When Ag₂NiMnO₄ (P2/m) is calculated with r2SCAN+U, the phonon mean free path at 50% cumulative lattice thermal conductivity at 300 K (BTE, r2SCAN+U) is 40.6 nm and the Γ_4ph/Γ_total of heat-carrying phonons at 300 K (r2SCAN+U, BTE) is 16.9 %.

We ran r2SCAN+U on NiMnSc₂O₆ (P2₁/c) and found that its phonon mean free path at 50% cumulative lattice thermal conductivity at 300 K (BTE, r2SCAN+U) is 21.3 nm, its Γ_4ph/Γ_total of heat-carrying phonons at 300 K (r2SCAN+U, BTE) is 13.0 % and its proportion of r2SCAN+U κ_lat remaining with grain-boundary scattering in 50 nm grains at 300 K is 67.3 %.

When Ba2CaRhV2F14 (C2/c) is calculated with r2SCAN+U, the phonon mean free path at 50% cumulative lattice thermal conductivity at 300 K (BTE, r2SCAN+U) is 14.4 nm and the Γ_4ph/Γ_total of heat-carrying phonons at 300 K (r2SCAN+U, BTE) is 11.4 %.

When BiMnInO5 (Pbam) is calculated with r2SCAN+U, the phonon mean free path at 50% cumulative lattice thermal conductivity at 300 K (BTE, r2SCAN+U) is 47.0 nm and the Γ_4ph/Γ_total of heat-carrying phonons at 300 K (r2SCAN+U, BTE) is 7.9 %.

When farringtonite-type Co₃(PO₄)₂ is calculated with r2SCAN+U, the phonon mean free path at 50% cumulative lattice thermal conductivity at 300 K (BTE, r2SCAN+U) is 17.9 nm and the Γ_4ph/Γ_total of heat-carrying phonons at 300 K (r2SCAN+U, BTE) is 11.0 %.

We ran r2SCAN+U on Bi₂FeGaO₆ (P1) and found that its phonon mean free path at 50% cumulative lattice thermal conductivity at 300 K (BTE, r2SCAN+U) is 6.0 nm and its Γ_4ph/Γ_total of heat-carrying phonons at 300 K (r2SCAN+U, BTE) is 31.7 %.

When MgFeTi₄O₁₀ (Amm2) is calculated with r2SCAN+U, the phonon mean free path at 50% cumulative lattice thermal conductivity at 300 K (BTE, r2SCAN+U) is 58.7 nm and the Γ_4ph/Γ_total of heat-carrying phonons at 300 K (r2SCAN+U, BTE) is 6.9 %.